Calculated properties

crystal  symmetry  case  theory  remark  substitution energy [eV]
Sc4InAlN6  P2/m  Ga substituting for Al, 1 in 4  r2SCAN+rVV10+SOC  doubtful: it includes the strain energy of another functional's geometry  2.06
Ca₃V₂O₈  C2/m  Pb_Ca (site 2 of 2), 1/12 substitution  r2SCAN+rVV10  doubtful: the cell isn't fully relaxed  4.53
Sc3InS  R-3m  Ge substituting for In, 1 in 7  DFT-r2SCAN  -  0.50
Pd₂Ge  I4/mmm  Zn_Ge, 1/8 substitution  DFT-PBEsol  -  0.43
In₂S₃  R-3c  Y_In, 1/12 substitution  DFT-r2SCAN  -  -3.86
Sr₄SbTe₃  Pm-3m  Sn_Sb, 1/4 substitution  BEEF-vdW  -  1.04
Ba₅V₅O₁₄  P-3m1  As_O (2-fold site), 1/14 substitution  DFT-PBEsol  doubtful  4.28
Cu₂CdSiS₄  Pmn2₁  Au_Si, 1/4 substitution  DFT (LDA)  doubtful: it includes the strain energy of another functional's geometry  3.49
Mg2RuH4  Cmcm  Na substituting for Mg, 1 in 16  DFT-r2SCAN  -  1.55
Y2C3N6  C2/m  Ge substituting for N (site 3 of 3), 1 in 18  PET-OMat-S (machine-learned potential)  -  5.69
ZrNbNO₃  P2₁  Hf_Zr, 1/4 substitution  DFT-PBEsol  -  -0.12
LaRh₂Zn₅  Immm  Ga_Zn (9-fold site), 1/20 substitution  PET-MAD-S 1.6 (machine-learned potential)  -  -0.42
orthorhombic perovskite ZnGeO₃  -  Si_Zn, 1/8 substitution  PBEsol+D3(BJ)  doubtful: it includes the strain energy of another functional's geometry  1.84
Zr₅Pb₃P  P6₃/mcm  Se_P, 1/4 substitution  DFT-PBEsol  -  0.46
ZnS  Cm  Co_Zn (site 2 of 5), 1/15 substitution  DFT-r2SCAN  -  1.06
NbWCr₂  P4/mmm  Hf_W, 1/8 substitution  DFT-HSE06  -  0.86
ordered Hf₀.₅Ti₀.₅NiGe₂  P4mm  Zr_Hf, 1/4 substitution  MACE-MPA-0 (machine-learned potential)  -  -0.27
SrB2F8  C2/m  zinc incorporated on the boron sublattice, 1 in every 8 substituted  MS0  doubtful: it includes the strain energy of another functional's geometry  6.06
AuSiAs  P1  Bi substituting for Si (site 2 of 2), 1 in 12  vdW-DF-C09  doubtful: it includes the strain energy of another functional's geometry  1.32
TiO₂-II  -  Rh_Ti, 1/8 substitution  r2SCAN+D3(BJ)-ATM  -  7.94
stannite-type Cu₂ZnSnSe₄  -  As_Cu, 1/10 substitution  DFT-r2SCAN  doubtful  2.88
Mg₄IrCu  I422  Pb_Mg, 1/32 substitution  r2SCAN+SOC  doubtful: it includes the strain energy of another functional's geometry  0.58
pyrite-type FeF₂  -  Al_Fe, 1/16 substitution  r2SCAN+rVV10  -  -6.20
Ti2MnIr2CoAl2  P-4m2  Re substituting for Mn, 1 in 4  BEEF-vdW  doubtful: it includes the strain energy of another functional's geometry  0.36